| Formula | System | Method | Remark | Result |
|---|---|---|---|---|
| amorphous Si44N62H26 (a model of SiN:H at 20 at.% H concentration) | reaction Si-N + H2 → Si-H + H-N of one molecule with one Si-N bond, typical-bond average, N = 3 | rev-vdW-DF2 on r2SCAN+rVV10 geometries | barely checked against measurements; the glass is a bond-switching model; probably about 0.2 eV too low, to judge by coupled cluster on molecules; at some sites the attacked bond doesn't fully break | ΔE‡ (relative to the separated gas molecule and glass) 2.52 eV; activation barrier ΔE‡ referenced to the molecule's most stable precursor state at the bond 2.29 eV |
| bare tungsten(110) | reaction Mo(NtBu)2(NMe2)2 → Mo(NtBu)(NMe2)2* + NtBu* (Mo(NtBu)2(NMe2)2 = bis(tert-butylimido)bis(dimethylamido)molybdenum) at a full inhibitor layer of 3-hexyne (bound by hexyne → C6H9* + ½ H2; 3.4 per nm²), A = 1.48 nm² per cell | optB88-vdW//r2SCAN+rVV10 | not checked against measurements; from a constrained structure, not a true saddle; its electronic state is in doubt | apparent activation energy relative to the separated reactants 6.42 eV; ETS − EIS, with the adsorbed state as initial state (IS) 7.50 eV; ΔE‡ shift of the TS level by the inhibitor (inhibited − uninhibited, best site on each) 10.92 eV |
| bare ruthenium(0001) | reaction SiH3(NiPr2) → SiH3* + NiPr2* (SiH3(NiPr2) = (diisopropylamino)silane) at a full inhibitor layer of butanethiol (bound by BuSH → C4H9S* + ½ H2; 5.7 per nm²), A = 1.57 nm² per cell | rev-vdW-DF2//r2SCAN+rVV10 | not checked against measurements; from a constrained structure, not a true saddle; the inhibitors move aside, over an unknown barrier | apparent activation energy relative to the separated reactants 5.46 eV; ETS − EIS, with the adsorbed state as initial state (IS) 5.79 eV; ΔE‡ shift of the TS level by the inhibitor (inhibited − uninhibited, best site on each) 7.85 eV |
| Si(100)-(2×1):H with one H per dimer atom | reaction Si-H* + Hf(NMe2)4 → Si-NMe2* + HfH(NMe2)3 (Hf(NMe2)4 = tetrakis(dimethylamido)hafnium) at a full inhibitor layer of butylphosphonic acid (bound by BuPO3H2 + H* → PC4H10O3* + H2; 5.1 per nm²), A = 1.18 nm² per cell | HSE06-D3(BJ)//r2SCAN+rVV10 | not checked against measurements; a surface atom is drawn up, over an unknown barrier; from a constrained structure, not a true saddle; other bonds change too | apparent activation energy relative to the separated reactants 5.62 eV; ETS − EIS, with the adsorbed state as initial state (IS) 6.29 eV |
| amorphous HfO2 with 6.7 OH/nm² | reaction O-H* + Hf(MeCp)2Me(OMe) → O-Hf(MeCp)2(OMe)* + CH4 (Hf(MeCp)2Me(OMe) = methoxo(methyl)bis(methylcyclopentadienyl)hafnium) at a full inhibitor layer of bis(dimethylamino)dimethylsilane (bound by SiMe2(NMe2)2 + H* → SiC4H12N* + C2H7N; 1.7 per nm²), A = 1.19 nm² per cell | rev-vdW-DF2//r2SCAN+rVV10 | not checked against measurements; a surface atom is drawn up, over an unknown barrier; an unconfirmed saddle; one patch of a glass that a learned potential made | apparent activation energy relative to the separated reactants 1.54 eV; ETS − EIS, with the adsorbed state as initial state (IS) 2.12 eV; ΔE‡ shift of the TS level by the inhibitor (inhibited − uninhibited, best site on each) 1.95 eV |
| amorphous SiO2 with 4.1 OH/nm² | reaction [C2H3O2]* + Ru(acac)2(CO)2 → [C2H3O2]Ru(acac)2(CO)* + CO (Ru(acac)2(CO)2 = bis(acetylacetonato)dicarbonylruthenium) at a full inhibitor layer of acetic acid (bound by AcOH + OH* → C2H3O2* + H2O; 3.4 per nm²), A = 1.45 nm² per cell | ωB97M-V//r2SCAN+rVV10 | not checked against measurements; an unconfirmed saddle; one patch of a glass that a learned potential made; the slab has a lower form | apparent activation energy relative to the separated reactants 0.92 eV |
| silicon-rich amorphous SiN:H containing 13 at.% hydrogen (modeled as Si52N56H16) | reaction Si-Si + H2O → Si-OH + H-Si of one molecule with one Si-Si bond, at one 2.37 Å bond picked for a low product, with the attacked Si bonded to 3 N and 1 Si, and the leaving Si to 3 N and 1 Si at angles of 98°, 98° and 117° to the bond | rev-vdW-DF2 on r2SCAN+rVV10 geometries | barely checked against measurements; the glass is a bond-switching model; probably about 0.2 eV too low, to judge by coupled cluster on molecules | ΔE‡ (relative to the separated gas molecule and glass) 2.22 eV; activation barrier ΔE‡ referenced to the molecule's most stable precursor state at the bond 1.67 eV |
| a-HfSiO4 | reaction Si-O + H2O → Si-OH + H-O of one molecule with one Si-O bond, attack on Si bonded to 4 O, cleaving one 1.68 Å bond to O that bridges 2 Si at 130°, site chosen for low product energy | r2SCAN+rVV10 | barely checked against measurements; a learned potential made the glass; other bonds change too; probably about 0.2 eV too low, to judge by coupled cluster on molecules; the search is unsure in glasses with a metal | ΔE‡ (relative to the separated gas molecule and glass) 1.88 eV |
| bare copper(111) | reaction Hf(NO3)4 → HfN4O12* (with its ring open) at a full inhibitor layer of acetylacetone (enol) (bound by Hacac → C5H7O2* + ½ H2; 2.7 per nm²), A = 1.48 nm² per cell | optB88-vdW//r2SCAN+rVV10 | not checked against measurements; the inhibitors move aside, over an unknown barrier | apparent activation energy relative to the separated reactants -1.53 eV; ETS − EIS, with the adsorbed state as initial state (IS) 0.08 eV; ΔE, separated reactants → adsorbed products -2.96 eV |
| methyl-terminated OSG (SiCOH) with Me/Si ≈ 0.67 (Si27C18O45H54 cell) | reaction Si-O + HBr → Si-Br + H-O of one molecule with one Si-O bond, attack on Si bonded to 3 O and 1 C, cleaving one typical 1.62 Å bond to O that bridges 2 Si at 150° | r2SCAN+rVV10 | barely checked against measurements; the glass is a bond-switching model; probably about 0.2 eV too low, to judge by coupled cluster on molecules | ΔE‡ (relative to the separated gas molecule and glass) 1.32 eV; activation barrier ΔE‡ referenced to the molecule's most stable precursor state at the bond 1.58 eV |
| phosphosilicate glass with one P to eight Si (modelled as Si32P4O74) | reaction Si-O + HCl → Si-Cl + H-O of one molecule with one Si-O bond, at one 1.63 Å bond picked for a low transition state, with the attacked Si bonded to 4 O, and the leaving O to 2 Si at an angle of 127° to the bond | r2SCAN on r2SCAN+rVV10 geometries | barely checked against measurements; the glass is a bond-switching model; probably about 0.2 eV too low, to judge by coupled cluster on molecules | ΔE‡ (relative to the separated gas molecule and glass) 0.85 eV; activation barrier ΔE‡ referenced to the molecule's most stable precursor state at the bond 0.96 eV |
| non-crystalline Ta2O5 with 4.7 OH nm⁻², on which O-H* + MoO2Cl2 → O-MoO2Cl* + HCl has taken place | reaction MoO2Cl* + H2 → MoHOCl(OH)*, A = 1.27 nm² per cell | rev-vdW-DF2//r2SCAN+rVV10 | not checked against measurements; one patch of a glass that a learned potential made; the precursor's own reaction is doubtful; the reference surface relaxed to a lower form; the slab has a lower form | apparent activation energy relative to the separated reactants 1.48 eV; ΔE, separated reactants → adsorbed products 0.35 eV |